Zn2Mg2SeTe3 [Pm] (+2% isotropic strain within the (001) plane) was studied in DFT (PBEsol), where its effective mass of electrons equals 0.10 m0.
CaBa2Cl6 [I4/mmm] was studied in DFT (PBEsol), where its effective mass of electrons equals 0.42 m0.
Within SCAN, TiBiKO4 [P4/nmm] is found to have an effective mass of electrons of 0.91 m0.
Within rev-vdW-DF2, Pb3SO6 [Cmcm] is found to have an effective mass of electrons of 0.83 m0.
Within DFT (PBEsol), Pb3Zr2O7 [I4/mmm] is found to have an effective mass of electrons of 0.40 m0.
Within DFT (PBEsol), LuH3O3 [P63] is found to have an effective mass of electrons of 0.47 m0.
InScSi2O7 [C2] was studied in DFT (PBE), where its effective mass of electrons equals 0.55 m0.
Within DFT (PBE), hexagonal GaInO3 is found to have an effective mass of electrons of 0.19 m0.
Within PBE+D3(BJ), MgCs4As2Cl12 [R-3m] (+0.5% isotropic strain within the (10-10) plane) (remark: doubtful) is found to have an effective mass of electrons of 0.55 m0.
Within DFT (PBE), TiBaO3 [Pm-3m] (lattice fixed to that of SrTiO3) is found to have an effective mass of electrons of 0.57 m0. Measurements on unstrained TiBaO3 (P4mm) find an electron mass of 6.5 m_e.
Within DFT (PBEsol), PbZrBa2O6 [Fm-3m] is found to have an effective mass of electrons of 0.37 m0.
rock-salt BaO [Fm-3m] (at 2 GPa) was studied in DFT-LDA, where its effective mass of electrons equals 0.46 m0. As measured, BaO (phase not stated) at ambient pressure has an electron mass of 0.59 m_e (600 K, Hall mobility).
LiInHf2O6 [Pmm2] was studied in rev-vdW-DF2, where its effective mass of electrons equals 0.53 m0.
ordered GeS0.125Se0.875 [Pm] (-1.5% isotropic strain within the (001) plane) was studied in rev-vdW-DF2, where its effective mass of electrons equals 0.21 m0.
ZnCdMgTe3 [P3m1] (-0.5% isotropic strain within the (0001) plane) was studied in DFT (PBEsol), where its effective mass of electrons equals 0.09 m0.
Within DFT (PBE), ordered Si0.5Ge0.5 [Cm] (shear strain of +4.5% between the [010] and [001] directions) (remark: doubtful: the gap is so narrow that the bands may be inverted) is found to have an effective mass of electrons of 0.28 m0.
GeCr2SiTe6 [R3] was studied in revPBE, where its effective mass of electrons equals 0.87 m0.
A freestanding sheet of AsSbSTe2 (biaxial in-plane strain ε = +3%) was studied in LAK, where its effective mass of electrons equals 0.10 m0.
WSnO5 [Pm] (shear strain of +3% between the [001] and [010] directions) was studied in DFT (PBEsol) (remark: doubtful: the cells may differ in a second way, such as a distortion that only some of them made, so their differences needn't come from the stated change), where its effective mass of electrons equals 0.55 m0.
rocksalt RbBr [Fm-3m] (-1.5% isotropic strain within the (110) plane) was studied in DFT (PBEsol), where its effective mass of electrons equals 0.36 m0.
Ge5Si [Imm2] (-0.75% isotropic strain within the (001) plane) was studied in DFT (PBEsol) (remark: doubtful: the gap is so narrow that the bands may be inverted), where its effective mass of electrons equals 0.12 m0.
Ti2CaPbO6 [I-42m] (lattice fixed to that of PbCaHf2O6) was studied in DFT (PBE) (remark: doubtful), where its effective mass of electrons equals 0.88 m0.
Cu2CsBr3 [Cmcm] was studied in PBEsol+D3(BJ), where its effective mass of electrons equals 0.31 m0.
Within SCAN, vacancy-ordered double perovskite PtCs2Cl6 (+1% [111] uniaxial strain) is found to have an effective mass of electrons of 0.87 m0.